First-principles data

With r2SCAN + SOC, we obtain for Rb4Mg3VF12 [Im-3m] a local orbital moment on V for spin quantisation along the a axis of -0.026 μB.
With DFT (r2SCAN), we obtain for ZnCuHfSc [P4mm] a V/N of 17 A^3/atom.
Calculations on Ni4Cu7Zn [P-1] with DFT (r2SCAN) yield a main component V_zz of the EFG tensor at Zn of -2.16 ×10²¹ V/m², an EFG asymmetry (Zn) of 0.20, a size of the Zn NMR quadrupolar coupling C_Q of 6.38 MHz and a maximum zinc nuclear quadrupole resonance (NQR) frequency of 1.90 MHz.
With DFT (r2SCAN), we obtain for La2Pd4GaSb3 [P-4m2] an ε″ (interband, 0.5 eV) of 46, an ε″ (interband, 0.75 eV) of 29, an ε″ (interband, 1 eV) of 21, an ε″ (interband, 1.25 eV) of 14, an ε″ (interband, 1.5 eV) of 14 and an ε″ (interband, 2 eV) of 13.
Calculations on Cu2Rh3Sr [P6/mmm] with DFT (r2SCAN) yield a calculated VBM–CBM gap of 0.0 eV.
Calculations on AgCuPd2 [R-3m] with DFT (r2SCAN) yield a 450 nm reflectance of 56 %, a 550 nm reflectance of 61 %, a 633 nm reflectance of 63 % and a 650 nm reflectance of 63 %.
With r2SCAN+rVV10, we obtain for Ce4B4At5 [C2/m] an average Bader volume of Ce of 23.0 Å^3, an average Bader volume of B of 12.9 Å^3 and an average Bader volume of At of 53.3 Å^3.
With DFT (r2SCAN), we obtain for Pu2CdMgO8 [Cmmm] a conduction-band effective mass along c of 1.7 m₀.
Calculations on ScSrRbCl6 [P-31c] with r2SCAN+rVV10 shifted to the HSE06 gap yield a long-wavelength index of refraction of 1.63, an ion-clamped dielectric constant of 2.66, a refractive index at 589 nm of 1.66, a zero-frequency electronic birefringence Δn(0) of 0.016, a Δn at 589 nm of 0.017 and a constringence of 38.
Calculations on BaHfB2O6 [R-3c] with DFT (r2SCAN) yield a hole effective mass in the ab plane of 2.8 m₀ and a m_h* along c of 6.2 m₀.
With r2SCAN+rVV10, we obtain for AcTl2LiCl6 [P2_1/c] a Cl 3p orbital occupancy per atom of 5.5 and a DOS-weighted average of E − E_VBM over occupied Cl 3p states of -1.57 eV.
Calculations on Rb4Pa3NpS12 [Im-3m] with r2SCAN+rVV10 yield a magnetic moment per atom of 0.1 μB per atom.